[HISS] RbK2TiCl6 in R-3, rhombohedral (remark: doubtful: it includes the strain energy of another functional's geometry): energy of mixing from K3TiCl6 and Rb3TiCl6 in the R-3 structure = 5.986 meV/atom